[DFT (PBE)] HfTiBr₈ (space group P2), on the lattice of HfTiCl8: calculated bandgap = 1.47 eV
[DFT (r2SCAN)] TaNb (space group Cmmm), on the lattice of TaMo: calculated bandgap = 0.00 eV
[HSE06@PBE] MoSTe (space group Pm): calculated bandgap = 0.89 eV
[HSEsol] wurtzite AgBr (space group P63mc): calculated bandgap = 2.24 eV [lab value: AgBr (Fm-3m): band gap 2.6 eV (optical excitation energy)]